Computed values

According to hybrid DFT (HSE06), CrB-type SrGe (structure optimized with r2SCAN, axes chosen so that b > a > c) has a ballistic conductance per unit area across the (111) plane of 0.202 ×10¹⁵ S/m².